With anisotropic Eliashberg theory in PBEsol, we obtain for HfBeB (space group Pmmm) a superconducting temperature by anisotropic Eliashberg theory of 1.5 K. Calculations on PtBi2 (space group P-3m1) with anisotropic Eliashberg theory in PBEsol yield a superconducting temperature by anisotropic Eliashberg theory of 3.8 K. As measured, PtBi2 (phase not stated) has a superconducting temperature of 0.155 K. With anisotropic Eliashberg theory in PBEsol, we obtain for hexagonal Zr6CuBi2 (space group P-62m) a superconducting temperature by anisotropic Eliashberg theory of 0.2 K. Calculations on trigonal Sc2MoC2N (space group P-3m1) with anisotropic Eliashberg theory in PBEsol yield a superconducting temperature by anisotropic Eliashberg theory of 17.6 K.